Simulation summary

formula & system & functional & remark & energy of the heaped or upright form less the flat-lying form [eV] \\
\hline
4-atom Bi cluster on the bare AlN(10$\bar{1}$0) surface & unreacted with the surface & HSE06+D3(BJ)//r²SCAN+rVV10 & the same calculation in r2SCAN+rVV10 missed its lab check & 1.14 \\
a 2-atom Mo cluster on monolayer MoSe2 & unreacted with the surface & r²SCAN+rVV10 & this method missed its lab check; rests on an intact structure that is metastable against reacting with the surface & 0.15 \\
a 4-atom Ir cluster on monolayer h-BN & unreacted with the surface & r²SCAN+rVV10 & this method missed its lab check; the flat form may be barely stable, or a saddle; the flat form isn't level & -0.94 \\
a 4-atom Cu cluster on monolayer MoS2 & unreacted with the surface & HSE06+D3(BJ)//r²SCAN+rVV10 & the same calculation in r2SCAN+rVV10 missed its lab check & 0.09 \\
a 5-atom Ag cluster on Pt(111) & unreacted with the surface & r²SCAN+rVV10 & this method missed its lab check; the program warned about an electronic state & 0.73 \\
clean Ti-terminated TiN(111) surface with an adsorbed Au_6 cluster & unreacted with the surface & r²SCAN+rVV10 & this method missed its lab check; a larger cell may hold a lower, longer shape; the program warned about an electronic state; the slab's magnetism may be an artefact & 1.26 \\
6-atom Pt cluster on the bare ZrN(100) surface & unreacted with the surface & RPBE & the same calculation in r2SCAN+rVV10 missed its lab check; a larger cell may hold a lower, longer shape; the program warned about an electronic state & 0.74 \\
a 3-atom Ir cluster on bare WC(0001), ending in W & unreacted with the surface & r²SCAN+rVV10 & this method missed its lab check & 3.63 \\
clean m-HfO$_2$($\bar{1}$11) surface with an adsorbed In_4 cluster & unreacted with the surface & rev-vdW-DF2 & the same calculation in r2SCAN+rVV10 missed its lab check & 0.36 \\
Cu_5 cluster adsorbed on Mo(110) & unreacted with the surface & GGA-PBEsol & the same calculation in r2SCAN+rVV10 missed its lab check & 0.99 \\
a 4-atom Rh cluster on Rh(111) & unreacted with the surface & GGA-PBEsol & the same calculation in r2SCAN+rVV10 missed its lab check; its magnetic state differs between methods & 1.06 \\
graphene with an adsorbed Pt_2 cluster & unreacted with the surface & r²SCAN+rVV10 & this method missed its lab check & -0.29 \\
5-atom Ag cluster on the bare GaAs(110) surface & unreacted with the surface & GGA-PBEsol & the same calculation in r2SCAN+rVV10 missed its lab check; the flat form isn't level & 0.32 \\
a 2-atom Sb cluster on α-cristobalite SiO2(101) with 4.9 single silanols per nm² & unreacted with the surface & GGA-PBEsol & the same calculation in r2SCAN+rVV10 missed its lab check & 0.03 \\
Mo_6 cluster adsorbed on Ru(0001) & unreacted with the surface & r²SCAN+rVV10 & this method missed its lab check & 1.22 \\
a 4-atom Ta cluster on bare MgO(100) & unreacted with the surface & HSE06+D3(BJ)//r²SCAN+rVV10 & the same calculation in r2SCAN+rVV10 missed its lab check & 0.88 \\